Computed values

α-cristobalite SiO2(101) with 4.9 single silanols per nm², reaction In-O-H* + SiCl4 → In-O-SiCl3* + HCl (next cycle's ligand exchange; following O-H* + InMe3 → O-InMe2* + CH4 and then O-InMe2* + H2O → O-InMe(OH)* + CH4 and then O-InMe(OH)* + H2O → O-In(OH)2* + CH4; the grafted In is bonded to one O and one OH of the surface), 1.63 nm² cell by transition-state theory on rev-vdW-DF2//r²SCAN+rVV10 (remark: r2SCAN+rVV10 missed its lab check on barriers; a lower path may exist; other bonds change too; the starting surface has a lower form) → log10 of the rate constant of crossing the barrier from an intermediate in s⁻¹, 300 °C 3.9, log10 of the rate constant of crossing the barrier from an intermediate in s⁻¹, 400 °C 5.1
bare Ru(0001) surface, C atom (bonded to H and 2 C, and to Ru of the surface; one of 4 alike) of intact adsorbed NiCp2, adsorbed at a surface density of 0.99 × 10¹⁴ per cm² by r²SCAN ΔSCF on r²SCAN+rVV10 geometries (remark: not checked against measurements; partly dissociated, with a bond stretched by over 18%) → XPS chemical shift of C 1s vs. C bonded to 4 H in CH4(g) (adsorbate-free surface work function added) -1.92 eV, initial-state C 1s binding energy shift (vs. C bound to 4 H in gaseous CH4, work function of the adsorbate-free surface added) 2.32 eV, final-state (FS) term of the C 1s CLS (ref. C bound to 4 H in CH4 gas, adsorbate-free surface WF added) -4.24 eV